Calculated properties

Within r2SCAN+U, triclinic LaCuFeO4(O2) (P1, No. 1) is found to have a bulk over shear modulus of 2.53, a longitudinal sound speed of 4.80 km/s, a transverse sound speed of 2.44 km/s, a mean sound speed of 2.74 km/s, a Debye temperature of 340 K and a minimum lattice thermal conductivity of 0.94 W/(m K). Within DFT-r2SCAN, monoclinic Zr2Ti3Nb2 (C2/m, No. 12) (remark: metallic, and in good metals electrons carry most of the heat) is found to have a bulk over shear modulus of 5.72, a longitudinal sound speed of 4.56 km/s, a transverse sound speed of 1.72 km/s, a mean sound speed of 1.95 km/s, a Debye temperature of 217 K and a minimum lattice thermal conductivity of 0.62 W/(m K). hexagonal SrAuAs (P6_3/mmc, No. 194) was studied in DFT-r2SCAN, where its bulk over shear modulus equals 1.76, its longitudinal sound speed equals 3.72 km/s, its transverse sound speed equals 2.12 km/s, its mean sound speed equals 2.35 km/s, its Debye temperature equals 240 K and its minimum lattice thermal conductivity equals 0.52 W/(m K). tetragonal LiSiBO4 (I-4, No. 82) was studied in DFT-r2SCAN, where its bulk over shear modulus equals 1.33, its longitudinal sound speed equals 8.60 km/s, its transverse sound speed equals 5.27 km/s, its mean sound speed equals 5.81 km/s, its Debye temperature equals 820 K and its minimum lattice thermal conductivity equals 2.4 W/(m K).